Task: estimate the optB88-vdW//rev-vdW-DF2 result for *CH3CH2I → *CH2CH2I + *H on Ir(111) predosed with chlorine to 7.8 atoms nm⁻² (simulation cell of 1.03 nm² in the surface plane) (remark: the same calculation in rev-vdW-DF2 missed its lab check on clean surfaces' barriers; the barrier may be too high, as the path starts above the reactants' lowest state; the layer rearranges into a higher form than its reference, and a lower one may exist; the search may have missed a lower arrangement of the layer).
Answer: activation energy from the adsorbed reactant 1.29 eV, reverse reaction barrier with respect to separately adsorbed products 0.26 eV, apparent activation barrier, referenced to the gas-phase reactant 0.76 eV and ΔΔE_TS (covered − clean, each vs. gas phase) 1.65 eV

Task: estimate the RPBE//rev-vdW-DF2 result for the reaction NiCp2* → Ni(Cp)* + (Cp)* on Ni/Si-terminated NiSi(010) (axes b < a < c) (remark: the path may rise further; may include a sideways shift of the top layer, which this method favours; only an estimate, as no saddle converged).
Answer: activation energy from the adsorbed reactant 1.58 eV and apparent activation barrier, referenced to the gas-phase reactant 0.68 eV